Crystal  Space group  Method  Cell volume per atom [Å³ per atom]
Be$_3$HgS$_2$Se$_2$  Pmm2  GGA-PBEsol  18.0